{"formula": "monoclinic Ca5SrS6 (010)", "sg": "C2/m", "case": "film thickness 18.1 Å", "xc": "DFT-HSE06", "computed band gap [eV]": 2.95}
{"formula": "scheelite SrWO4", "sg": "I41/a", "case": "(101) surface, 14.8 Å film", "xc": "HLE16", "computed band gap [eV]": 4.44}
{"formula": "trigonal Pt2TaS3Se3", "sg": "P3m1", "xc": "HSEsol", "mean density of states in a window of roughly ±0.4 eV centred on E_F [states/eV per atom]": 0.178}
{"formula": "orthorhombic Cd3S2Se", "sg": "Immm", "case": "O(i)^{0}, 30-atom simulation cell, with respect to the elemental phases", "xc": "DFT (LDA)", "remark": "doubtful: it includes the strain energy of another functional's geometry", "formation energy E_f [eV]": -1.50}
{"formula": "monoclinic Mo3NbS3Se5", "sg": "Cm", "case": "Br(Se) (site 3 of 5), 1 out of 10", "xc": "SevenNet-0 (machine-learned potential)", "remark": "doubtful: it includes the strain energy of another functional's geometry", "substitutional energy [eV]": 0.65}
{"formula": "monoclinic Cu5Si10Ge2P13", "sg": "Cm", "case": "widely separated impurity pair", "xc": "DFT-r2SCAN", "length of lattice vector a [Å]": 12.05, "lattice parameter b [Å]": 11.23, "cell length c [Å]": 8.989, "shortest Ge···Ge pair distance d_min [Å]": 5.428}
{"formula": "triclinic Au2GeBi2 (100)", "sg": "P-1", "case": "film thickness 7.9 Å", "xc": "HSE12s", "remark": "doubtful: it includes the strain energy of another functional's geometry", "surface energy [J m⁻²]": 0.29}
{"formula": "BaTlAs", "sg": "P3m1", "case": "Cd substituting for Tl, 1 in 9", "xc": "DFT-r2SCAN", "length of lattice vector a [Å]": 4.635, "cell length c [Å]": 5.400, "average distance from the dopant site to its 3 nearest neighbors [Å]": 2.804, "lattice volume change on a per-atom basis [%]": -0.857}
{"formula": "monoclinic CaLi2Br4", "sg": "C2/m", "xc": "r²SCAN+D3(BJ)", "volume per atom [Å³ per atom]": 27.6}
{"formula": "orthorhombic ordered TlOCl0.5Br0.5", "sg": "Pmm2", "case": "isolated sheet, 1 monolayer", "xc": "rVV10", "cleavage energy E_cl [J m⁻²]": 0.28}
{"formula": "Pb2Sn2MgCdSe6", "sg": "C2", "xc": "mBEEF", "remark": "doubtful: it includes the strain energy of another functional's geometry", "ΔH_f [eV/atom]": -0.56}
{"formula": "trigonal Hf6BGe2", "sg": "P31m", "case": "V(Hf)^{0} (11-fold site), 27-atom simulation cell, with respect to the elemental phases", "xc": "DFT-HSE06", "remark": "doubtful: it includes the strain energy of another functional's geometry", "formation energy E_f [eV]": 3.98}